Computed values

* orthorhombic CsInSb₄ (space group #62): r2SCAN net magnetization 0.0 μB/atom
* rhombohedral Sn₄As₃Te (space group #166): rev-vdW-DF2 net magnetization 0.0 μB/atom
* tetragonal Li₂HgGeSe₄ (space group #111): r2SCAN net magnetization 0.0 μB/atom
* Pu2C3-type Th₂C₃: r2SCAN net magnetization 0.0 μB/atom